Simulation summary

crystal & space group & system & theory & remark & result \\
\hline
β-silicon nitride & - & pair made of a carbon substitutional on silicon and a titanium substitutional on silicon, total magnetization (μB): 1 for q = +1, 0 for q = 0, metastable minimum for q = +1 & HISS + one-dimensional multiphonon theory with HSE06 coupling & such values missed their lab check badly, and real capture can be far faster & σ$_{p}$ (direct multiphonon, 300 K, q = 0) 9.2e-15 cm² \\
3C-silicon carbide & - & zinc substitutional on silicon, spin magnetic moments of 3 and 2 μB in charge states +1 and 0, respectively & HISS + one-dimensional multiphonon theory with HSE06 coupling & the carrier changes its orbital on the way; from an extrapolated curve; such values missed their lab check badly, and real capture can be far faster & σ$_{p}$ (direct multiphonon, 300 K, q = 0) 1.4e-14 cm² \\
α-Al2O3 & R-3c & Ni on Al's site, net spin 2 μB at charge -1 and 1 μB at charge -2 & HISS + one-dimensional multiphonon theory with HSE06 coupling & the carrier changes its orbital on the way; from an extrapolated curve; other routes probably dominate; depends on where the coupling is taken; such values missed their lab check badly, and real capture can be far faster & electron trapping cross-section at 300 K, direct multiphonon mechanism, trap charge -1 before capture 3.1e-19 cm² \\
zinc oxide (ZnO) & - & phosphorus substitutional on oxygen, total magnetization (μB): 0 for q = +3, 1 for q = +2, metastable minimum for q = +3 & DD-r2SCAN + one-dimensional multiphonon theory with HSE06 coupling & the same atoms are lower as another defect; a lower electronic state was found; it has rearranged away from the named sites; one charge is never the lowest (negative U); one vibration describes it poorly; from an extrapolated curve; other routes probably dominate; such values missed their lab check badly, and real capture can be far faster & electron trapping cross-section at 300 K, direct multiphonon mechanism, trap charge +3 before capture 7.4e-20 cm² \\
rutile titanium dioxide & - & gold substitutional on titanium, magnetic moment 1 μB in charge state 0 and 0 μB in charge state -1, metastable configuration in charge states 0 and -1 & r2SCAN + one-dimensional multiphonon theory with HSE06 coupling & one charge is never the lowest (negative U); depends on the cell's size; a lower state was found; depends on where the coupling is taken; such values missed their lab check badly, and real capture can be far faster & electron trapping cross-section at 300 K, direct multiphonon mechanism, trap charge 0 before capture 1.7e-16 cm² \\